Computed values

Compound; Space group; Theory; Result; lab value
L12 LaPb₃; -; PET-OMat-S (machine-learned potential); "G_VRH 17.79 GPa; polycrystalline Young's modulus (Hill) 47.06 GPa; elastic tensor component C11 64.54 GPa; elastic tensor component C12 34.15 GPa; elastic tensor component C44 19.76 GPa; ν_VRH 0.323"; -
germanium-I; -; GFN1-xTB (tight binding); "G_VRH 33.23 GPa; polycrystalline Young's modulus (Hill) 86.02 GPa; elastic tensor component C11 104.7 GPa; elastic tensor component C12 52.13 GPa; elastic tensor component C44 38.89 GPa; ν_VRH 0.294"; shear modulus = 53.82 GPa (cubic, 298 K), Young's modulus = 130 GPa, C11 = 129 GPa (diamond), C12 = 48.26 GPa (diamond, single crystal, 298 K, adiabatic), C44 = 68 GPa (single crystal, 298 K, adiabatic), Poisson's ratio = 0.278 (cubic)
InAlS₃; R32, #155; PET-OMAD-S (machine-learned potential); "G_VRH 35.87 GPa; polycrystalline Young's modulus (Hill) 94.86 GPa; elastic tensor component C11 146.8 GPa; elastic tensor component C12 73.39 GPa; elastic tensor component C13 55.71 GPa; elastic tensor component C33 139.4 GPa"; -
Hf₃As₂S₃; P6̄2m, #189; PET-OMat-S (machine-learned potential); "G_VRH 36.56 GPa; polycrystalline Young's modulus (Hill) 97.33 GPa; elastic tensor component C11 221.3 GPa; elastic tensor component C12 103.5 GPa; elastic tensor component C13 29.90 GPa; elastic tensor component C33 142.2 GPa"; -